Computed values

LiCl (P63mc), partner: Li(001) / PET-OMAD, on a structure that it relaxed and DFT didn't / work of adhesion to Li(001) by a learned potential, on a structure that it relaxed and DFT didn't: 0.33 J/m² / wetting ratio with Li(001) by a learned potential, on a structure that it relaxed and DFT didn't: 0.39 / energy of the interface with Li(001) by a learned potential, on a structure that it relaxed and DFT didn't: 0.32 J/m²